Calculated properties

NbSiC₂ [R3m, no. 160] by r2SCAN meta-GGA -> mean density of states in a window of roughly ±0.2 eV centred on E_F 0.445 states/eV per atom, mean Fermi speed 3.362 10⁵ m/s
V₃PtB₄ [Pmmm, no. 47] by LAK -> mean density of states in a window of roughly ±0.2 eV centred on E_F 0.735 states/eV per atom
RuI3 [P63/mcm], +4.5% shear strain between [0001] and [1-100] by r2SCAN+rVV10 -> mean density of states in a window of roughly ±0.2 eV centred on E_F 0.961 states/eV per atom
Pt₃AgCu₄ [Pmm2, no. 25], uniaxial [010] strain of -3% by r2SCAN+D3(BJ)-ATM -> mean density of states in a window of roughly ±0.2 eV centred on E_F 0.442 states/eV per atom, axial stress under uniaxial loading (tensile positive) -1.754 GPa
Au2NiSn [R3m] by r2SCAN meta-GGA -> mean density of states in a window of roughly ±0.2 eV centred on E_F 0.521 states/eV per atom, mean Fermi speed 6.497 10⁵ m/s
TiNbBi [P4/nmm, no. 129] by optB88-vdW -> mean density of states in a window of roughly ±0.2 eV centred on E_F 0.584 states/eV per atom
Ru2PtAl4 [R-3m] by optB86b-vdW -> mean density of states in a window of roughly ±0.2 eV centred on E_F 0.433 states/eV per atom
Ge [P6₃/mmc, no. 194] by DFT-LDA -> mean density of states in a window of roughly ±0.2 eV centred on E_F 0.441 states/eV per atom, mean Fermi speed 12.68 10⁵ m/s
MoRu₆Co₃ [P3m1, no. 156], biaxial ε_∥ = +2%, (101̄0) plane by DFT (PBEsol) -> mean density of states in a window of roughly ±0.2 eV centred on E_F 1.038 states/eV per atom, spin polarisation near the Fermi level -8.90 %, largest single-site spin moment (m_max) 1.516 μ_B, strain energy 16.80 meV/atom, mean in-plane stress σ_∥ (positive = tensile) 10.02 GPa
VNi3 [P63/mmc], on the lattice of VCu3 by r2SCAN meta-GGA -> mean density of states in a window of roughly ±0.2 eV centred on E_F 0.976 states/eV per atom, largest single-site spin moment (m_max) 1.100 μ_B
Sc2SiSe [R-3m], +1.5% uniaxial strain along [11-20] by MS-PBEl -> mean density of states in a window of roughly ±0.2 eV centred on E_F 0.190 states/eV per atom, mean Fermi speed 5.418 10⁵ m/s
Mo₅Ir₃Ni₂ [Cm, no. 8], under 10 GPa by vdW-DF2 -> mean density of states in a window of roughly ±0.2 eV centred on E_F 0.876 states/eV per atom
Rh₂Pd₃ [R3̄m, no. 166], uniaxial [11̄00] strain of -0.8% by mBEEF -> mean density of states in a window of roughly ±0.2 eV centred on E_F 1.574 states/eV per atom
1T-MoS₂, under 2 GPa by rSCAN -> mean density of states in a window of roughly ±0.2 eV centred on E_F 0.393 states/eV per atom, mean Fermi speed 4.080 10⁵ m/s
PdSn₄ [Ccce, no. 68], biaxial ε_∥ = +3%, (001) plane by DFT-LDA (remark: doubtful) -> mean density of states in a window of roughly ±0.2 eV centred on E_F 0.384 states/eV per atom
Ag₂S₃ [R3̄m, no. 166] by r2SCAN+D3(BJ) -> mean density of states in a window of roughly ±0.2 eV centred on E_F 0.452 states/eV per atom